Within HSE06, ordered Zn₀.₉₃₇₅Cd₀.₀₆₂₅S₀.₆₂₅Te₀.₃₇₅ in P3m1 (far configuration) is found to have a cell parameter a of 8.107 angstrom, a unit cell dimension c of 26.48 angstrom and a minimum Cd–Cd separation of 6.123 angstrom.

Within r²SCAN, a neutral In-on-Co antisite in Co4InSe8 in F-43m (26-atom cell) is found to have an average nearest-neighbor outward relaxation at the defect site of 0.274 angstrom and a maximum atomic displacement in the host lattice of 0.394 angstrom.

Within HISS, Cu1 Ru3 Ta2 Ti2 in R3m is found to have an average DOS within approximately ±0.4 eV of the Fermi level of 0.292 states/eV per atom.

Na substituting for In in Ti2InN in P63/mmc (1 in 8) was studied in r²SCAN, where its cell parameter a equals 3.079 angstrom, its unit cell dimension c equals 14.07 angstrom, its average distance from the dopant site to its 12 nearest neighbors equals 3.057 angstrom and its volume change per atom equals 0.883 %.